Task: estimate the r2SCAN on HSE06 geometries result for a chlorine dopant on an oxygen site paired with a tantalum dopant on a zirconium site in baddeleyite (zirconium(IV) oxide) (charge +1, spin 1/2, on the O site with 3 Zr at a mean 2.09 Å, about C1 symmetry, nucleus: O with 2 Zr at 2.08 to 2.11 Å and 1 Ta at 2.10 Å, 2.1 Å from the atom with the most spin).
Answer: eQV_zz/h at the ¹⁷O nucleus -2.33 MHz and atomic spin population (Voronoi partitioning) 0.048 electrons

Q: What does PBE0-D3(BJ)//ωB97X-D3(BJ) give for the gas-phase dissociative ionization e⁻ + Mn(OH)(acac) → Mn(acac)⁺ + OH + 2 e⁻ (acac: acetylacetonato) (remark: not checked against measurements)?
A: The thermochemical threshold at 0 K is 10.44 eV.

Q: What does DFT (r2SCAN) give for a fluorine dopant on an oxygen site paired with a lanthanum dopant on a zirconium site in hafnium zirconate (HfZrO$_{4}$) (Pc) (ferroelectric orthorhombic phase with alternating (001) planes of Hf and Zr, q = 0, at the O site neighboring 2 Zr at 2.04–2.16 Å and 1 Hf at 2.13 Å) (remark: such values missed their lab check, which had only other elements)?
A: The ΔE$_{B}$(Zr 3d) w.r.t. perfect bulk (initial-state approx., 1 atom, 2.9 Å from defect center) is 0.19 eV.

Q: What does DD-r2SCAN give for a boron dopant on a gallium site paired with a beryllium dopant on a gallium site in wurtzite gallium mononitride (P6$_{3}$mc) (ground-state structure at each charge state q) (remark: not checked against measurements)?
A: The relaxation volume in charge state 0 is -15.5 Å3, the dE_f/dε for biaxial strain in the (001) plane, tension positive, q = 0 is 382 meV/%, the strain sensitivity of the defect formation energy under [100] uniaxial tensile stress, signed minimum over orientations (q = 0) is 126 meV/% and the maximum ∂E$_{form}$/∂ε over orientations, uniaxial tension along [100] with lateral relaxation, charge state 0 is 133 meV/%.